Computed values

DFT (r2SCAN) run on Hf2Co17 (space group R-3m) finished: magnetic moment on the hafnium atom = -0.40 μ_B
DFT (r2SCAN) run on Ca2Cu4AgGe3 (space group P-4m2, No. 115) finished: E_form = -0.32 eV per atom
r2SCAN+U run on MnTi2(PO4)3 (space group R-3c, No. 167) finished: mean net atomic charge of Mn from Bader analysis = 1.63 e, mean net atomic charge of Ti from Bader analysis = 2.35 e, mean net atomic charge of P from Bader analysis = 3.91 e, mean net atomic charge of O from Bader analysis = -1.50 e
DFT (r2SCAN) run on CaIrPtGe2 (space group P4/nmm) (remark: metallic, and in good metals electrons carry most of the heat) finished: K/G = 2.78, longitudinal acoustic velocity = 4.38 km s⁻¹, shear sound velocity = 2.16 km s⁻¹, average sound speed v_avg = 2.43 km s⁻¹, θ_Debye = 274 K, κph,min = 0.70 W/(m K)